Calculated properties

hcp Ru(10-10)–O–Ru(10-10) junction with 15.6 O atoms per nm², listed from the bottom up, close-packed rows parallel by RPBE (remark: the same calculation in r2SCAN missed its lab check; an idealized interface) -> work of separation at the weakest cut 0.67 J m-2
(122) twin boundary in monoclinic HfO2 by DFT-HSE06 (remark: not checked against measurements; the cut leaves faces that lie above the crystal's plain ones) -> work of separation, W_sep 2.05 J m-2
Σ99(557) symmetric tilt grain boundary with rotation axis [1-10] in fcc copper by RPBE (remark: not checked against measurements; a lower structure may exist; the work of separation may be too high; may not be converged; the cut leaves faces that lie above the crystal's plain ones; may depend on the cell's size) -> work of separation, W_sep 2.14 J m-2
bcc W(110)/W(110) interface with 3.5 × 10¹⁴ H atoms/cm² between the two sides, listed from the bottom up, close-packed rows parallel by DFT-r2SCAN (remark: this method missed its lab check; an idealized interface) -> work of separation at the weakest cut 6.10 J m-2
Σ51 (772)[1-10] symmetric tilt grain boundary in bcc Nb by DFT-r2SCAN (remark: not checked against measurements; may depend on the cell's size) -> work of separation, W_sep 3.76 J m-2
Σ17 (223)/[1-10] symmetric tilt GB in B1-TiN by DFT-r2SCAN (remark: not checked against measurements) -> work of separation, W_sep 3.71 J m-2
Σ = 29 [11-2] (423) symmetrical tilt boundary of f.c.c. gold by DFT-r2SCAN (remark: not checked against measurements) -> work of separation, W_sep 1.60 J m-2
Σ67(337)[1-10] symmetric tilt grain boundary of fcc Al by DFT-r2SCAN (remark: not checked against measurements; a lower structure may exist; the work of separation may be too high; may depend on the cell's size) -> work of separation, W_sep 1.70 J m-2